Computed values

Q: What does binary-encounter-Bethe (BEB) theory on G0W0 levels//ωB97X-D3(BJ) give for gaseous InCl2(AsH3) (name: (arsine)dichloroindium) (remark: not checked against measurements)?
A: The rate coefficient for ionization by electron impact (Maxwell–Boltzmann distribution, k_BT_e = 2 eV) is 6.2e-16 m³/s, the rate coefficient for ionization by electron impact (Maxwell–Boltzmann distribution, k_BT_e = 3 eV) is 4.7e-15 m³/s, the rate coefficient for ionization by electron impact (Maxwell–Boltzmann distribution, k_BT_e = 5 eV) is 2.8e-14 m³/s and the rate coefficient for ionization by electron impact (Maxwell–Boltzmann distribution, k_BT_e = 10 eV) is 1.3e-13 m³/s.

Task: estimate the PBE0-D3(BJ) on r²SCAN+rVV10 geometries result for the reaction Si-O + H2 → Si-H + H-O of one molecule with one Si-O bond in amorphous Si4O5N2 (at one 1.65 Å bond picked for a low transition state and for a low product, with the attacked Si bonded to 2 O and 2 N, and the leaving O to 2 Si at an angle of 91° to the bond) (remark: barely checked against measurements; a learned potential made the glass; other bonds change too; probably about 0.2 eV too low, to judge by coupled cluster on molecules).
Answer: transition-state energy relative to the gas-phase molecule and pristine glass 1.28 eV and reaction barrier measured from the molecule's most stable state beside the bond 0.81 eV

Task: estimate the HSE06 hybrid DFT result for an Ag dopant on a Hf site in monoclinic hafnium oxide in P2₁/c (charge 0, spin 1/2, about C1 symmetry, nucleus: Hf with 7 O at 2.04 to 2.26 Å, 2.1 Å from the atom with the most spin) (remark: the isotropic part lacks core polarization).
Answer: Hf-177 isotropic HFCC -19.6 MHz and ¹⁷⁷Hf anisotropic hyperfine parameter b (A∥ = a + 2b) -0.83 MHz

Task: estimate the r²SCAN on HSE06 geometries result for Mn on Ga's site next to interstitial N in wurtzite GaN in P63mc (charge +1, spin 2, about Cs symmetry, nucleus: N with 1 N at 1.27 Å, 1 Mn at 1.83 Å and 1 Ga at 1.89 Å, part of the defect, 1.83 Å from the atom with the most spin) (remark: a state with opposed spins is lower; not HSE06's ground state).
Answer: ¹⁴N nuclear quadrupole coupling constant -1.66 MHz and Voronoi spin population of the atom 0.363 electrons

Task: estimate the RPBE ΔSCF on r²SCAN+rVV10 geometries result for a C atom (bonded to 2 H and C, and to 3 Mo of the surface; one of 2 alike) of intact adsorbed (2,4-dimethylpentadienyl)(ethylcyclopentadienyl)ruthenium on clean Mo(110) (coverage 0.89 × 10¹⁴ cm⁻²) (remark: not checked against measurements; partly dissociated, with a bond stretched by over 18%).
Answer: core-level C 1s binding-energy shift (relative to C bonded to 2 H, C and Ru in gaseous Ru(EtCp)(dmpd), after adding the adsorbate-free surface's work function) -0.18 eV

Q: What does one-shot HSE06 on r²SCAN+rVV10 orbitals and geometries give for a free-standing (100) slab of tetragonal (P42/nmc) ZrO₂ with 8 cation layers (orientation given for a 3.6 × 3.6 × 5.2 Å bulk cell, 2×1 slab cell, adsorbate-free) (remark: this method missed its lab check; it may have no barrier to the lower form; only metastable; the k-mesh can miss a band edge)?
A: The bulk-referenced IP of the surface with the higher vacuum energy is 9.07 eV and the bulk-based ionization potential (IP) of the surface with lower E_vac is 7.73 eV.

Q: What does DD-PBE0 on HSE06 geometries give for K in an interstitial position complexed with a Ga dopant on a Si site in quartz (silica) in P3₂21 (charge +1, spin 1/2, about C1 symmetry, nucleus: Ga with 4 O at 1.75 to 1.93 Å, part of the defect, 1.93 Å from the atom with the most spin) (remark: HSE06, which gave the structure, may spread the hole too far)?
A: The ⁶⁹Ga quadrupolar coupling constant CQ is 56.9 MHz and the Voronoi spin population of the atom is -0.011 electrons.

Task: estimate the transition-state theory on rev-vdW-DF2//r²SCAN+rVV10 result for the etch step NF3(g) → F (on 1 Ga) + NF2 (on 1 Sb) (NF3 breaking its N-F bond) on bare (110)-oriented GaSb substrate (1.58 nm² supercell) (remark: not checked against measurements).
Answer: log base 10 of the number of barrier crossings per second per open site from the gas at 25 °C and 1 Torr 3.6, log base 10 of the number of barrier crossings per second per open site from the gas at 250 °C and 1 Torr 3.2 and log base 10 of the number of barrier crossings per second per open site from the gas at 600 °C and 1 Torr 3.2

Q: What does r2SCAN meta-GGA give for a Zn atom (bonded to 4 O and 1 H; to 4 O without the defect; 1.90 Å from the defect) at an O vacancy holding two H (charge +2; as one H on metal and a hydroxyl; the missing O was bonded to 2 Ga and 1 Zn; nearest metals Ga at 1.7 Å, Zn at 2.1 Å, Ga at 2.9 Å, Ga at 3.1 Å and Zn at 3.3 Å) in amorphous InGaZnO_x (In/Ga/Zn molar ratio 1/2/1) (remark: not checked against measurements; a learned potential made the glass; includes a lasting rearrangement of the glass; without the cell's charged background, about 0.2 eV higher per unit of positive charge; with the core hole its sign may differ)?
A: The Zn 1s BE shift (initial state only) vs. mean Zn BE of the defect-free film is 0.72 eV and the initial-state Zn 1s core-level binding energy shift relative to the same atom in the defect-free structure is 0.58 eV.

Q: What does GGA-PBEsol give for cubic rhodium aluminide in Pm3̄m (stretched along [100], otherwise unconstrained)?
A: The σ_true at 15% tensile strain is 16.6 GPa, the σ_true at 17.5% tensile strain is 19.2 GPa, the σ_true at 20% tensile strain is 21.4 GPa, the σ_true at 22.5% tensile strain is 23.2 GPa and the σ_true at 25% tensile strain is 25.2 GPa.

Task: estimate the r2SCAN meta-GGA result for Y diffusion by exchange with a vacancy in trigonal diniobium nitride in P3̄1m (Nb-substitutional, in a pair with V_Nb, rich limits at Δμi = 0 or zero vacancy formation energy, whichever is reached first, without other compounds) (remark: this method missed its lab check; diffusion in real samples may be far faster).
Answer: Q with thermal equilibrium vacancies (Nb-rich limit) 6.21 eV and Q with thermal equilibrium vacancies (N-rich limit) 4.63 eV

Task: estimate the r²SCAN+rVV10 result for a shorted metal/Al₀.₆₇Sc₀.₃₃N/metal structure ((0001)-oriented wurtzite film, Ru(0001) electrodes) (8 cation planes thick, ordered alloy with zigzag chains of the rarer cation, hcp Ru strained to fit the film, abrupt single-domain model, polarized from bottom to top, with one N moved from the film's outermost layer into the electrode at the top interface, one per 83 Å², neutral cell, planes counted from the interface that the polarization points away from) (remark: not checked against measurements).
Answer: average Bader charge of the cations in cation plane 7 2.22 e and average Bader charge of the cations in cation plane 8 2.06 e

Task: estimate the r2SCAN meta-GGA result for an O atom (bonded to 2 Ga and 2 Zn; 2.98 Å from the defect) at an O vacancy holding one H (charge -1; as H on metal; the missing O was bonded to 2 Ga and 1 Zn; nearest metals Ga at 1.5 Å, Ga at 1.6 Å, Zn at 2.0 Å, Ga at 3.5 Å and Zn at 3.5 Å) in amorphous InGaZnO_x (In/Ga/Zn molar ratio 1/3/2) (remark: not checked against measurements; a learned potential made the glass; metals trap two of the electrons, and in HSE06 such forms are almost never as stable as charge +1; without the cell's charged background, about 0.2 eV higher per unit of positive charge; with the core hole its sign may differ).
Answer: O 1s BE shift (initial state only) vs. mean O BE of the defect-free film 0.61 eV and initial-state O 1s core-level binding energy shift relative to the same atom in the defect-free structure -0.02 eV

Task: estimate the LAK on r²SCAN geometries result for a Zn atom (bonded to 3 O; to 4 O without the defect; 1.68 Å from the defect) at an O vacancy with one H 2.1 Å away (charge -1; as H on metal; the missing O was bonded to 2 In and 2 Zn; the metals nearest to the vacant site are Zn at 1.7 Å, In at 2.0 Å, Zn at 2.3 Å, In at 2.6 Å and Zn at 2.6 Å) in amorphous In-Zn oxide (In:Zn = 1:3) (remark: such values missed their lab check; a learned potential made the glass; it may ionize in a larger cell; metals trap two of the electrons, and in HSE06 such forms are almost never as stable as charge +1).
Answer: ⁶⁷Zn quadrupolar coupling constant C_Q 15.8 MHz

Q: What does transition-state theory on HSE06-D3(BJ)//r²SCAN+rVV10 give for the reaction SiH4(g) → SiH3* + H* (dissociative adsorption; SiH3 goes to the P atom and H to the In atom) at two top atoms that face each other across a trough (bare In and bare P) on bare InP (110) surface (1.47 nm² surface cell) (remark: r2SCAN+rVV10 missed its lab check on barriers)?
A: The decadic logarithm of the rate of passage over the barrier (s⁻¹ per empty site) starting from gas at 1 Torr and 400 °C is 2.8, the decadic logarithm of the rate of passage over the barrier (s⁻¹ per empty site) starting from gas at 1 Torr and 550 °C is 2.7, the decadic logarithm of the rate of passage over the barrier (s⁻¹ per empty site) starting from gas at 1 Torr and 700 °C is 2.7, the base-10 log of the elementary-step rate constant, in s⁻¹, from the adsorbed initial state at 400 °C is 8.6, the base-10 log of the elementary-step rate constant, in s⁻¹, from the adsorbed initial state at 550 °C is 9.0 and the base-10 log of the elementary-step rate constant, in s⁻¹, from the adsorbed initial state at 700 °C is 9.2.

Task: estimate the PBEsol on HSE06 geometries result for a Mo dopant on a Si site in 4H-silicon carbide (4H polytype, charge -1, spin 3/2, on the quasi-cubic site of Si, about Cs symmetry, nucleus: Si with 4 C at 1.85 to 1.91 Å, 3.16 Å from the atom with the most spin, mean of 2 alike) (remark: the isotropic part lacks core polarization).
Answer: isotropic HFCC of ²⁹Si -16.7 MHz and A_dip(²⁹Si) (A∥ = A_iso + 2A_dip) -0.75 MHz

Q: What does HSE06 on r²SCAN+rVV10 geometries give for polar orthorhombic (Pca21) ZrO₂ with Mg on 6.25% of the cation sites and W on 6.25% of the cation sites (σ = 0, Zr₂₈Mg₂W₂O₆₄ SQS (one configuration), homogeneous P reversal through P4_2/nmc) (remark: not checked against measurements)?
A: The switching barrier Eb is 28.0 meV per formula unit.

Q: What does HISS give for a single O vacancy near where Al₂O₃ meets the In-terminated (001) face of InP (3.3 Å into the amorphous Al2O3 from interface 2, the lower cation-terminated (001) face of InP against Al2O3, at a site bonded to 3 Al) (remark: one site in one model; one charge is only metastable; a nearby site is lower; a lower state of another sort isn't counted; includes a wider rearrangement of the stack; a lower structure may be missing; the same calculation in HSE06 missed its lab check)?
A: The thermodynamic charge-state transition energy (+2/+1) from the valence band top of InP is 2.43 eV and the thermodynamic charge-state transition energy (+2/0) from the valence band top of InP is 1.84 eV.

Task: estimate the LAK on r²SCAN geometries result for an O atom (bonded to 3 Ga; 3.59 Å from the defect) (the lower in coupling of 2 such) at interstitial H (charge -1; as a hydroxyl; nearest metals Ga at 2.4 Å, Ga at 2.5 Å, Ga at 2.7 Å, Ga at 2.9 Å and Ga at 3.2 Å) in amorphous Ga₂O₃ (a-Ga₂O₃) (remark: such values missed their lab check; a learned potential made the glass; metals trap two of the electrons; includes a lasting rearrangement of the glass).
Answer: ¹⁷O quadrupolar coupling constant C_Q -4.83 MHz

Q: What does harmonic transition-state theory on optB88-vdW//rev-vdW-DF2 give for the reaction Al(C2H5)3* → Al(C2H5)2* + C2H5* on Al-terminated γ-TiAl(110) precovered with 8.8 Cl per nm² (1.37 nm² surface supercell) (remark: the same calculation in rev-vdW-DF2 missed its lab check on clean surfaces' barriers; the surface itself rearranges; the layer rearranges into a lower form than its reference; an adsorbed state may be short-lived; counts from the reactant's rearranged layer; the top may be too high, as its layer is in a higher form than the reactant's; the search may have missed a lower arrangement of the layer; may include a further rebuilding of the surface; the layer is metastable; may be too fast, as any rise to the separated fragments isn't counted)?
A: The log10 of the rate constant of the forward reaction in s⁻¹ at 200 °C is 6.8, the log10 of the rate constant of the forward reaction in s⁻¹ at 300 °C is 7.6 and the log10 of the rate constant of the forward reaction in s⁻¹ at 400 °C is 8.2.

Q: What does PBEsol ΔSCF on r²SCAN+rVV10 geometries give for a Ti atom (in Cl2Ti; bonded to 2 Cl, and to 3 Ta of the surface) of the adsorbed product of the step TiCl3* → TiCl2* + Cl* (earlier: TiCl4 dissociates at its bond to Cl) on clean Ta(110) (coverage 0.81 × 10¹⁴ cm⁻²) (remark: not checked against measurements; may be in another magnetic state; the product may have lower forms; less sure for a transition metal in a compound)?
A: The XPS chemical shift of Ti 2p3/2 vs. Ti bonded to 4 Cl in TiCl₄(g) (adsorbate-free surface work function added) is -6.23 eV.

Task: estimate the r²SCAN ΔSCF on r²SCAN+rVV10 geometries result for a C atom (in C2H4; bonded to 2 H and C, and to Ge of the surface) of reacted C2H4 (inserted into a surface Ge-Si bond) on Si₀.₅Ge₀.₅(100) with OH and H coadsorbed at the Si and Ge sites, respectively, of every dimer, on alternate sides of the row (coverage 0.82 × 10¹⁴ cm⁻²) (remark: not checked against measurements; one random arrangement of the alloy; other products may be lower).
Answer: C 1s core-level shift with respect to C bound to 2 H and another C in gaseous C₂H₄ -2.30 eV, ΔBE_initial-state(C 1s) vs. C bonded to 2 H and C in C₂H₄(g) 0.31 eV and core-hole screening contribution to the C 1s binding energy shift with respect to C bound to 2 H and another C in gaseous C₂H₄ -2.61 eV

Q: What does r2SCAN meta-GGA give for a Ni dopant on a Ba site in rhombohedral barium titanate in R3m?
A: The shortest Ni–O bond length, q = +2 is 1.80 Å, the distance of the Ni atom from the lattice site, charge +2 is 1.44 Å, the shortest Ni–O bond length, q = +1 is 1.81 Å, the distance of the Ni atom from the lattice site, charge +1 is 1.46 Å, the shortest Ni–O bond length, q = -1 is 2.02 Å and the distance of the Ni atom from the lattice site, charge -1 is 1.46 Å.

Task: estimate the HSE06 on r²SCAN geometries result for an In atom (neighbours O at 2.09, 2.11, 2.20, 2.20 and 2.27 Å; nearest metal Ga at 2.97 Å; 6.0 Å from the defect) at an O vacancy holding one H (charge 0; as H on metal; the missing O was bonded to 2 In, 1 Ga and 1 Zn; nearest metals In at 2.1 Å, Zn at 2.2 Å, In at 2.3 Å, Ga at 3.2 Å and Ga at 3.4 Å) in amorphous InGaZnO4 (cooled at 270 K/ps) (remark: not checked against measurements; a learned potential made the glass; it may ionize in a larger cell; this method's Ga and In couplings were 30 to 70% too small in two measured radicals; the isotropic part lacks core polarization; this form is never the stable one in HSE06).
Answer: Fermi contact term for ¹¹⁵In 151 MHz, weakest principal hyperfine coupling to the indium-115 nucleus 150 MHz, principal hyperfine parameter Aii of ¹¹⁵In (second largest in magnitude) 150 MHz and largest-magnitude principal value of the ¹¹⁵In hyperfine tensor 153 MHz

Q: What does transition-state theory with Eckart tunneling on ωB97M-V//ωB97X-D3(BJ) give for the gas-phase ligand exchange Ru(CH3)Cp(CO)2 + AlCl3 → Ru(CH3)Cl(CO)2 + AlCpCl2 (remark: not checked against measurements; in ωB97M-V at 300 °C it's limited by the products' separation, so only an upper bound; a lower saddle may exist)?
A: The decadic logarithm of the fraction of reactive collisions in the infinite-pressure limit at 100 °C is -22.2, the decadic logarithm of the fraction of reactive collisions in the infinite-pressure limit at 200 °C is -17.0, the decadic logarithm of the fraction of reactive collisions in the infinite-pressure limit at 300 °C is -13.7 and the decadic logarithm of the fraction of reactive collisions in the infinite-pressure limit at 400 °C is -11.3.

Q: What does DD-r²SCAN give for H in an interstitial position in cubic aluminum arsenide (total magnetic moment 0 μB for q = +1 and 1 μB for q = 0) (remark: one charge is never the lowest (negative U); one vibration describes it poorly; such values missed their lab check)?
A: The Huang–Rhys factor in charge state +1, starting from the geometry of charge state 0 is 59, the ħω_eff, charge state q = +1, along the +1/0 configuration coordinate is 30 meV, the Huang–Rhys factor in charge state 0, starting from the geometry of charge state +1 is 15 and the ħω_eff, charge state q = 0, along the +1/0 configuration coordinate is 32 meV.

Q: What does DD-r²SCAN give for H in an interstitial position complexed with Ga at a substitutional site in diamond-cubic germanium in Fd3̄m (most stable geometry for each charge state)?
A: The relaxation volume in charge state 0 is 11.0 Å^3, the biaxial strain coefficient of the formation energy, (001) plane, tensile strain positive, charge state q = 0 is -66 meV/%, the strain derivative of the defect formation energy for uniaxial stress along [110] (tensile strain positive), charge state 0, minimum over defect orientations is -42 meV/% and the rate of change of the formation energy with uniaxial-stress tensile strain along [110], q = 0, highest value over orientations is -22 meV/%.

Q: What does RPBE at r²SCAN's lattice give for a Si dopant on an Al site complexed with a Ga dopant on an Al site in wurtzite aluminum nitride (C1 geometry, q = +1)?
A: The average distance between the defect Si atom and 4 neighboring N atoms is 1.778 Å.

Task: estimate the RPBE result for Al_Ta at the (112̄2) twin boundary of WC-type TaN (one solute per 0.84 nm² of boundary area) (remark: not checked against measurements).
Answer: solute-induced change in the work of separation per solute atom in the Rice-Wang model, lowest-energy site on either fracture surface (negative = embrittling) -1.11 eV

Task: estimate the ωB97X-D3(BJ) result for gaseous Ta(CH3N(CH3)NH)Br4.
Answer: electric dipole magnitude 7.28 D

Task: estimate the RPBE//rev-vdW-DF2 result for the reaction Ru(Me-amd)2(CO)2* → Ru(Me-amd)2(CO)* + CO* on Ru(0001) precovered with 7.5 O per nm² (1.59 nm² cell, Me-amd: N,N'-dimethylacetamidinate) (remark: the barrier may be far too high, as the path may not begin at the reactant's lowest pose; the reactant is unbound in this method, so this means little).
Answer: reaction barrier measured from the adsorbed reactant 0.76 eV

Q: What does r²SCAN+rVV10//rev-vdW-DF2 give for the elementary step SiH₃Cl* → SiH₃* + Cl* on the Si termination of TaSi₂(101̄2) at 6.5 nm⁻² I precoverage (1.53 nm² surface supercell) (remark: not checked against measurements; the surface itself rearranges; an adsorbed state may be short-lived; the layer rearranges into a higher form than its reference, and a lower one may exist; the search may have missed a lower arrangement of the layer)?
A: The reaction energy E_rxn, non-interacting separate adsorbates is 0.96 eV.